Computed values

Compound & Symmetry & System & Method & Remark & Result & experiment \\
\hline
CaC2-type BaO2(001) surface & - & 13.7 Å slab & LDA & doubtful: it includes the strain energy of another functional's geometry & surface energy σ 0.43 J/m² & - \\
Zr2HfSiO8 & Cmmm, #65 & neutral hafnium vacancy (V_Hf), 48-site supercell & PBE & - & mean radial displacement of the defect's first coordination shell (positive outward) 0.173 Å; maximum host-atom displacement 0.314 Å & - \\
PdAsBr & P212121 & - & PBE & - & theoretical density 6.304 g/cm3; avg. NN distance rNN 2.483 Å; length of lattice vector a 6.067 Å; cell parameter along the b axis 6.368 Å; c 7.125 Å; mean separation ⟨d⟩ between arsenic and its 4 closest neighbors 2.524 Å & - \\
CuSnO2 & P4mm, #99 & 2D sheet, 2-layer-thick film & LDA & doubtful & workfunction 5.52 eV & - \\
MnCr2O4 & F-43m, #216 & tin-on-chromium substitution (Sn_Cr), 1/8 substitution & r2SCAN & doubtful: the moment doesn't fit the electron count, so bands are partly filled on this k-mesh & total spin magnetic moment of the cell 21.05 μB; maximum local spin moment 3.927 μB & - \\
SrLa & P-6m2 & (11-20) surface, 3.9 Å film & PBEsol & - & avg. NN distance rNN 3.728 Å; vertical distance between the film's topmost and bottommost nuclei 2.682 Å; shortest interatomic distance d_min 3.634 Å & - \\
InGaPAs & Pm, #6 & germanium-on-arsenic substitution (Ge_As) (site 2 of 3), 1/6 substitution & PBE+D3 & - & calculated HOMO-LUMO gap 0.000 eV & - \\
Mg2ZnO3 & P-3m1, #164 & neutral zinc vacancy (V_Zn), supercell size: 48 atoms, reference: pure elements & PBE+D3 & doubtful: it includes the strain energy of another functional's geometry & defect formation energy 5.45 eV & - \\
Ti2C & Fd-3m & neutral H interstitial, 24-atom cell, C-rich & PET-OMAD-S (machine-learned potential) & - & defect formation energy -1.21 eV & - \\
CrMoN2 & P63/mmc, #194 & neutral chromium vacancy (V_Cr), 32-site supercell & LDA & - & mean density of states in a window of roughly ±0.4 eV centred on EF 0.528 states/eV per atom; spin polarisation of the electronic states near the Fermi level 5.79 %; total spin magnetic moment of the cell 3.761 μB; maximum local spin moment 1.087 μB & - \\
ilmenite-type LiNbO3 & - & lead-on-lithium substitution (Pb_Li), 1/8 substitution & PBEsol & - & calculated largest Eg near the Fermi energy 2.486 eV; calculated HOMO-LUMO gap 0.105 eV & undoped LiNbO3 (trigonal, R3c): band gap = 4.2 eV (single crystal) \\
cubic perovskite CaTiO3 & - & neutral oxygen vacancy (V_O), 40-site supercell & PBEsol & - & mean radial displacement of the defect's first coordination shell (positive outward) 0.054 Å; maximum host-atom displacement 0.185 Å & - \\
WMoSe4 & C2/m, #12 & 2D sheet, 1 ML & CHGNet 0.3.0+D3(BJ) (machine-learned potential) & - & cleaving energy 0.52 J/m² & - \\
WMoSSe3 & P3m1, #156 & iodine-on-sulfur substitution (I_S), 1/4 substitution & PBE+D3(BJ) & - & length of lattice vector a 3.266 Å; c 12.86 Å; average distance from the dopant site to its 3 nearest neighbors 2.764 Å; relative change in volume per atom 3.305 % & - \\
InAl4P3As2 & R3m & (11-20) surface, 4.0 Å film & PBE & - & calculated minimum direct band gap 2.171 eV & - \\
scheelite ZrGeO4(001) surface & - & 5.3 Å slab & PBE & - & avg. NN distance rNN 1.857 Å; vertical distance between the film's topmost and bottommost nuclei 4.422 Å; shortest interatomic distance d_min 1.812 Å & - \\
BaPtSi3 & I4mm, #107 & lanthanum-on-barium substitution (La_Ba), 1/5 substitution & r2SCAN & - & length of lattice vector a 4.414 Å; c 9.963 Å; average distance from the dopant site to its 17 nearest neighbors 3.333 Å; relative change in volume per atom -1.529 % & - \\
PtNiAl2 & I4/mmm & (100) surface, 8.3 Å film & PBEsol & - & workfunction 4.78 eV & - \\
GeSiO4(010) surface & P21/c, #14 & 8.7 Å slab & MACE-MPA-0 (machine-learned potential) & - & surface energy σ 0.95 J/m² & - \\
VMoN2(10-10) surface & P-3m1, #164 & 7.3 Å slab & PET-OMat-S (machine-learned potential) & - & surface energy σ 1.96 J/m² & - \\
InAlS2O & C2, #5 & - & RPBE+D3 & doubtful: it includes the strain energy of another functional's geometry & energy relative to the composition-weighted average of InAlO3 and InAlS3 in their R32 forms 92.67 meV per atom & - \\
hcp Hf & P63/mmc & (11-20) surface, 6.4 Å film & r2SCAN & doubtful: it includes the strain energy of another functional's geometry & surface energy σ 2.02 J/m² & - \\
PdPtGe & P1, #1 & neutral platinum on the palladium site (Pt_Pd) (site 3 of 3), supercell size: 27 atoms, reference: pure elements & PET-OMat-S (machine-learned potential) & - & defect formation energy 0.21 eV & - \\
YScInN3(11-20) surface & P3m1, #156 & 8.4 Å slab & PBE & - & ionisation energy 3.59 eV & - \\